Fe₁₄ZnGe (iron zinc germanide) [Cmmm, No. 65], neutral vacant iron site (site 6 of 6), periodic cell with 32 atoms by r2SCAN meta-GGA (remark: doubtful: the result may have an error that comes from the set-up or the analysis) -> mean outward shift of the defect site's first shell of neighbours -0.041 Å
Y6FeSn2 [P-62m], (10-10) surface, 13.9 Å film by vdW-DF2 -> density of states within about 0.2 eV of the Fermi level 1.004 states/eV per atom, spin polarisation near the Fermi level -0.81 %, largest spin moment on one atom 1.407 μB
FrCoF3 [P63/mmc], Fe substituting for Co, 1 in 6 by GGA-PBEsol -> density of states within about 0.4 eV of the Fermi level 0.613 states/eV per atom, spin polarisation near the Fermi level -100 %, net spin moment of the cell 19 μB, largest spin moment on one atom 3.717 μB
HfTiGe2O8 [Cm], neutral Ge interstitial, 36-atom cell, from the pure elements by GGA-PBEsol -> formation energy 3.93 eV
Zr-Fe-Ni compound Zr₄FeNi [I422, No. 97], copper-on-iron substitution, 1 out of 4 by SG4 -> density of states within about 0.4 eV of the Fermi level 1.230 states/eV per atom
W-Pt-Ni compound W₂Pt₄Ni₃, (100) film, approximately 8 Å thick, indexed in the ordered unit cell, with Pd on the outermost Ni sites by HSE06 hybrid DFT -> work function 4.25 eV
SrCu2SiS4 [I-42m], (100) surface, 15.3 Å film by HSE06 hybrid DFT -> ionization energy 5.58 eV
BaSrPbV2O8 [R3m] by r2SCAN meta-GGA (remark: doubtful: the cell and its end members may not have kept one structure) -> energy of mixing from Ba2SrV2O8 and SrPb2V2O8 in the R-3m structure 0.243 meV/atom
ordered InP₀.₅As₀.₅(110) [P4/mmm, No. 123], film thickness 8.3 Å by HSE06 hybrid DFT (remark: doubtful: it includes the strain energy of another functional's geometry) -> surface energy 0.41 J/m²
In3Al2Sb5 [R3m], Si substituting for Al (site 2 of 2), 1 in 8 by r2SCAN meta-GGA -> substitution energy 1.69 eV
InSb3Se6 [P21/m] by GGA-PBEsol -> shortest distance between two atoms 2.632 Å
Ru3CoAl4 [I4/mmm], (100) surface, 6.2 Å film by GGA-PBEsol -> surface energy 2.52 J/m²
Mg-Pt-Au compound Mg₃Pt₂Au [P4/mmm, No. 123], neutral vacant gold site, periodic cell with 54 atoms by rev-vdW-DF2 (remark: doubtful) -> density of states within about 0.4 eV of the Fermi level 0.258 states/eV per atom
AgSnSb (silver tin antimonide) [Pbca, No. 61] by PET-MAD-S 1.6 (machine-learned potential) -> shear modulus (Hill average) 10.59 GPa, Young's modulus (Hill average) 30.10 GPa, highest zone-centre vibration of the computed cell 156.1 cm⁻¹, Poisson's ratio (Hill average) 0.421, longitudinal speed of sound in a polycrystal 3.192 km/s, transverse speed of sound in a polycrystal 1.176 km/s
RuPt3 [P4/mmm], (110) surface, 9.7 Å film by MS-B86bl -> work function 5.40 eV
Y-Ni-Zn compound Y₂NiZn₇ [P4̄m2, No. 115], neutral vacant zinc site (site 5 of 5), periodic cell with 30 atoms by GGA-PBEsol -> density of states within about 0.4 eV of the Fermi level 0.601 states/eV per atom